HSE06 (partly with r²SCAN force constants) + T-matrix and Boltzmann transport predicts that carbon substituting for silicon in β-trisilicon tetranitride (space group P6_3/m) (neutral defects, 1 × 10²⁰ cm⁻³, directionally averaged) (remark: the same calculation in r2SCAN missed its lab check; this method makes the pure crystal's conductivity far too high) has an added thermal resistivity at 300 K of 1.5 m K/kW.